Compound	System	Theory	Remark	Result
the reaction Ru(cyclo[CH2CHCHCHCHCH])* → Ru* + cyclo[CH2CHCHCHCHCH]* on Ru(10-11)	-	harmonic transition-state theory on RPBE//rev-vdW-DF2	an adsorbate's ring lies on the surface, and has nearly left its metal; the barrier may be too low, as DFT didn't follow the whole path	log10 of the forward rate constant in s⁻¹ (200 °C) 4.9; log10 of the forward rate constant in s⁻¹ (300 °C) 6.4; log10 of the forward rate constant in s⁻¹ (400 °C) 7.3
reaction SiH3N(CH3)2* → N(CH3)2* + SiH3* on Si-terminated tetragonal MoSi2(112) precovered with 4.0 N(CH3)2 per nm²	in-plane cell area 1.24 nm²	harmonic transition-state theory on RPBE//rev-vdW-DF2	the surface itself rearranges; DFT didn't follow the whole path; may be too fast, as any rise to the separated fragments isn't counted; the reactant is unbound in this method, so this means little	log10 of the forward rate constant in s⁻¹ (200 °C) -25.1; log10 of the forward rate constant in s⁻¹ (300 °C) -19.0; log10 of the forward rate constant in s⁻¹ (400 °C) -14.7
CF₃(a) → CF₂(a) + F(a) on the Ir(100) facet	-	harmonic transition-state theory on rev-vdW-DF2	this method missed its lab check on barriers	log10 of the forward rate constant in s⁻¹ (200 °C) 9.8; log10 of the forward rate constant in s⁻¹ (300 °C) 10.3; log10 of the forward rate constant in s⁻¹ (400 °C) 10.7; log10 of the backward rate constant in s⁻¹ (300 °C, per site at unit coverages) 7.0
Zr(CH₃)I₃* → ZrI₃* + CH₃* on D0₂₃ ZrAl₃(110) (Al-terminated)	-	harmonic transition-state theory on r2SCAN+rVV10//rev-vdW-DF2	the same calculation in rev-vdW-DF2 missed its lab check on barriers	log10 of the forward rate constant in s⁻¹ (200 °C) 5.4; log10 of the forward rate constant in s⁻¹ (300 °C) 6.8; log10 of the forward rate constant in s⁻¹ (400 °C) 7.8; log10 of the backward rate constant in s⁻¹ (300 °C, per site at unit coverages) 8.7
bond-breaking step RhF₆* → RhF₅* + F* on boron-precovered rhodium (111), 23.8 B nm⁻²	in-plane cell area 1.01 nm²	harmonic transition-state theory on RPBE//rev-vdW-DF2	the surface itself rearranges; the layer rearranges into a lower form than its reference; an adsorbed state may be short-lived; the layer has a lower arrangement that the search missed; counts from the reactant's rearranged layer; may be too fast, as any rise to the separated fragments isn't counted	log10 of the forward rate constant in s⁻¹ (200 °C) 13.0; log10 of the forward rate constant in s⁻¹ (300 °C) 13.1; log10 of the forward rate constant in s⁻¹ (400 °C) 13.1
bond-breaking step (CH₃)₃CNH₂* → (CH₃)₃CNH* + H* on chlorine-precovered molybdenum (110), 8.0 Cl nm⁻²	in-plane cell area 1.12 nm²	harmonic transition-state theory on rev-vdW-DF2	this method missed its lab check on clean surfaces' barriers; the layer rearranges into a higher form than its reference, and a lower one may exist; may be too fast, as any rise to the separated fragments isn't counted	log10 of the forward rate constant in s⁻¹ (200 °C) 2.0; log10 of the forward rate constant in s⁻¹ (300 °C) 3.8; log10 of the forward rate constant in s⁻¹ (400 °C) 5.1; log10 of the reaction probability per collision from the gas (300 °C, if the layer doesn't block it) -11.2
Co(tmeda)Cl₂* + AlCl₃* → Co(tmeda)Cl* + AlCl₄* on the Al/Co-terminated CoAl(110) surface	tmeda: tetramethylethylenediamine	harmonic transition-state theory on RPBE//rev-vdW-DF2	may include the slab's own magnetism; the program warned about an electronic state; a lower minimum lies just before the saddle; only an estimate, as no saddle converged; further bonds break past the saddle	log10 of the forward rate constant in s⁻¹ (200 °C, per site at unit coverages) 1.3; log10 of the forward rate constant in s⁻¹ (300 °C, per site at unit coverages) 3.0; log10 of the forward rate constant in s⁻¹ (400 °C, per site at unit coverages) 4.1
the reaction Hf(NH2)F3* → HfF3* + NH2* on Hf/N-terminated HfN(100)	-	harmonic transition-state theory on RPBE//rev-vdW-DF2	-	log10 of the forward rate constant in s⁻¹ (200 °C) 3.5; log10 of the forward rate constant in s⁻¹ (300 °C) 5.3; log10 of the forward rate constant in s⁻¹ (400 °C) 6.5; log10 of the backward rate constant in s⁻¹ (300 °C, per site at unit coverages) 10.8
reaction CH₃CHCH₂* → CH₂CHCH₂* + H* on Si-terminated IrSi(011) (axes b < a < c) precovered with 5.1 Cl per nm²	in-plane cell area 1.57 nm²	harmonic transition-state theory on r2SCAN+rVV10//rev-vdW-DF2	the same calculation in rev-vdW-DF2 missed its lab check on clean surfaces' barriers; the layer rearranges into a higher form than its reference, and a lower one may exist	log10 of the forward rate constant in s⁻¹ (200 °C) 9.2; log10 of the forward rate constant in s⁻¹ (300 °C) 9.9; log10 of the forward rate constant in s⁻¹ (400 °C) 10.4; log10 of the backward rate constant in s⁻¹ (300 °C, per site at unit coverages) 7.7
BHF₂(a) → BHF(a) + F(a) on the Pt(111) facet	-	harmonic transition-state theory on rev-vdW-DF2	this method missed its lab check on barriers; only an estimate, as no saddle converged; further bonds break past the saddle	log10 of the forward rate constant in s⁻¹ (200 °C) -0.9; log10 of the forward rate constant in s⁻¹ (300 °C) 1.4; log10 of the forward rate constant in s⁻¹ (400 °C) 3.1; log10 of the reaction probability per collision from the gas (300 °C) -12.3
reaction Ru(C6H6)(chd)* → Ru(cyclo[CH2CHCHCHCHCH])(C6H6)* + H* on Al-terminated RuAl(100) precovered with 16.1 H per nm²	1.61 nm² cell, chd: 1,3-cyclohexadiene	harmonic transition-state theory on RPBE//rev-vdW-DF2	DFT didn't follow the whole path; may be too fast, as any rise to the separated fragments isn't counted	log10 of the forward rate constant in s⁻¹ (200 °C) -8.2; log10 of the forward rate constant in s⁻¹ (300 °C) -4.5; log10 of the forward rate constant in s⁻¹ (400 °C) -1.9
reaction CoCp2* → Co(Cp)* + (Cp)* on Co/Si-terminated CoSi(100) precovered with 5.1 CH3 per nm²	in-plane cell area 1.56 nm²	harmonic transition-state theory on RPBE//rev-vdW-DF2	a lower path may have been missed; DFT didn't follow the whole path; may be too fast, as any rise to the separated fragments isn't counted; the reactant is unbound in this method, so this means little	log10 of the forward rate constant in s⁻¹ (200 °C) -11.0; log10 of the forward rate constant in s⁻¹ (300 °C) -6.7; log10 of the forward rate constant in s⁻¹ (400 °C) -3.7